First-principles data

r2SCAN predicts that an oxygen divacancy (VO–VO) in β-Ga2O3 [C2/m] (+2 charge state, on the oxygen site with 3 gallium neighbors between 1.84 and 1.94 Å) (remark: the vacancy's electrons may be shared out unevenly) has a Bader charge of one Ga atom 3.3 Å from the defect center of 1.91 e, a Bader charge of one Ga atom 3.4 Å from the defect center of 1.94 e, a Bader charge of one O atom 3.6 Å from the defect center of -1.30 e, an O Bader charge (mean of 4 atoms, 3.7 Å from defect centre) of -1.30 e, a Bader charge of one O atom 4.2 Å from the defect center of -1.30 e and a Bader charge of one O atom 4.3 Å from the defect center of -1.30 e.
r2SCAN predicts that Y on Ga's site in InGaZnO4 [P2/m] (Ga and Zn ordered in rows, charge 0) has a Ga Bader charge (mean of 2 atoms, 3.4 Å from defect centre) of 1.92 e, a Bader charge of one In atom 3.7 Å from the defect center of 1.94 e, an O Bader charge (mean of 4 atoms, 4.0 Å from defect centre) of -1.30 e and a Bader charge of one Ga atom 4.6 Å from the defect center of 1.93 e.
r2SCAN gives a pair made of B at the Ga position and a vacant As site (BGa–VAs) in zinc-blende GaAs (charge state +1) (remark: the vacancy's electrons may be shared out unevenly) a Ga Bader charge (mean of 3 atoms, 4.8 Å from defect centre) of 0.66 e.
r2SCAN predicts that a pair made of Al at the Ga position and O at the N position (AlGa–ON) in wurtzite GaN (charge state +1) has a Ga Bader charge (mean of 2 atoms, 3.7 Å from defect centre) of 1.62 e, a N Bader charge (mean of 2 atoms, 3.8 Å from defect centre) of -1.61 e, a Ga Bader charge (mean of 2 atoms, 4.0 Å from defect centre) of 1.62 e and a N Bader charge (mean of 2 atoms, 4.1 Å from defect centre) of -1.61 e.
r2SCAN predicts that an extra Ga atom in amorphous SiBCN with 8% H (charge +1, mean over cells) (remark: the glass is a bond-switching model; the guest binds to a flaw of the glass in some cells) has a Bader charge on the gallium (Ga) atom before migration of 0.99 e, a total magnetic moment in the initial state of migration of 0 μB, a dNN(Ga) in the initial state of migration of 1.96 Å and a glass strain energy at the initial minimum of the migration path of 1.74 eV.
r2SCAN gives an extra Ga atom in amorphous Al2O3 (charge +1, mean over cells) (remark: a learned potential made the glass) an atoms-in-molecules charge of Ga at the migration TS of 0.68 e, a net spin moment at the migration saddle point of 0 μB, a nearest-neighbour distance of Ga at the migration saddle point of 1.83 Å and a transition-state strain energy of the glass matrix for migration of 4.39 eV.
r2SCAN gives Ga replacing Nb at the coherent twin interface with (112) twin plane in Nb [Im-3m] (laterally displaced from the ideal structure) a QTAIM charge of Ga in the site adjacent to the fault plane of -0.84 e, a distance between gallium and its closest atom, for Ga on the site nearest the fault plane of 2.819 Å, a QTAIM charge of Ga at a site remote from the fault of -0.86 e, a shortest bond length of Ga in the bulk-like region away from the fault of 2.862 Å and a ΔV_rel at a site remote from the fault plane of -3.3 Å3.
r2SCAN on r2SCAN+rVV10 geometries predicts that a Ga atom (in C2H8GaHfO3; bonded to 2 O and 2 C) of the adsorbed product of the step Hf-O-H* + GaMe3 → Hf-O-GaMe2* + CH4 (earlier: HfCl4 binds at O-H and loses Cl as HCl, then H2O replaces the grafted group's Cl with OH, releasing HCl (three times)) on α-cristobalite SiO2(101) slab with single (Q3) silanols at a coverage of 4.9 nm⁻² (adsorbate coverage of 0.61 per nm²) (remark: the product may have lower forms) has an initial-state Bader charge of Ga (no core hole) of 1.46 e, a Ga Bader charge (core-hole state, incl. hole charge) of 1.78 e and a ΔN_Bader of the adsorbate (core-hole state minus ground state, overestimates charge transfer) of 0.11.
r2SCAN on r2SCAN+rVV10 geometries predicts that a Ga atom (bonded to C, and to O of the surface) of intact adsorbed GaMe on hydroxylated α-Al2O3(0001), with 15.3 bridging OH per nm² (coverage 0.73 per nm²) has an initial-state Bader charge of Ga (no core hole) of 0.55 e, a Ga Bader charge (core-hole state, incl. hole charge) of 1.10 e and a ΔN_Bader of the adsorbate (core-hole state minus ground state, overestimates charge transfer) of 0.25.